| Compound | Case | Functional | Remark | Result |
|---|---|---|---|---|
| SrSnO3 perovskite | epitaxial (001) film, in-plane biaxial strain of 0%, orthorhombic Pnma, pseudocubic cell with a ≤ b | LDA | the same calculation in r2SCAN+rVV10 missed its lab check; r2SCAN+rVV10 missed a lab check of how strain shifts anatase's soft mode | frequency of the soft mode polarized along a 158 1/cm; ω_soft (E ∥ b) 147 1/cm; soft phonon frequency for polarization along c 158 1/cm; relative contribution of the soft mode to the lattice dielectric constant along a 0.11; ratio of the soft-mode dielectric strength to the ionic permittivity along b 0.30; fractional soft-mode contribution to ε_ion along c 0.10 |
| adsorbate-free amorphous HfO2 | ligand transfer O* + SiF4 → O-SiF3* + F*, which hands F to a top Hf atom (originally bonded to 5 O), 1.19 nm² surface cell | RPBE//r2SCAN+rVV10 | not checked against measurements; a ligand has nearly transferred in the adsorbed state; one patch of a glass that a learned potential made | E_ads of the reactant prior to reaction (more negative = stronger binding) -1.09 eV |